DFT results

Calculations on the (010) surface of HfZrSi2 in Pmc21 (5.2 Å film) with DFT-PBEsol yield a surface energy per unit area of 2.51 J/m². With rev-vdW-DF2, we obtain for a sheet of PbO in Pmn21 (3 layers) an average nearest-neighbor distance of 2.247 angstrom, an out-of-plane distance between the outermost atoms of 14.99 angstrom and an average layer-to-layer distance of 6.104 angstrom. With DFT-r2SCAN, we obtain for ScMg2 in P63/mmc a DOS within ~0.2 eV of EF of 0.975 states/eV per atom. Calculations on a (001) surface slab of CuNi (roughly 8 Å in thickness, corresponding to a {311} face of the cubic parent) with DFT-r2SCAN yield a DOS within ~0.2 eV of EF of 1.157 states/eV per atom.